First-principles data

* OsTl3Na3O8 (space group C2/m, No. 12): DFT-r2SCAN volume 14.5 Å³ per atom
* Pt6Ni5Nb (space group Cmmm, No. 65): DFT-r2SCAN volume 13.6 Å³ per atom
* LaCrFeP2 (space group I-4m2): DFT-r2SCAN volume 16.9 Å³ per atom
* PuU2Sr3N6 (space group C2/m, No. 12): DFT-r2SCAN volume 16.6 Å³ per atom
* MgSn5Te6 (space group C2/m): r2SCAN+rVV10 volume 30.9 Å³ per atom
* CoRhP (space group F-43m): DFT-r2SCAN volume 12.6 Å³ per atom
* SrLiKCl4 (space group P2_1/m, No. 11): r2SCAN+rVV10 volume 26.0 Å³ per atom
* FeCu5Y2Ba4O14 (space group Cmmm, No. 65): r2SCAN+U volume 13.4 Å³ per atom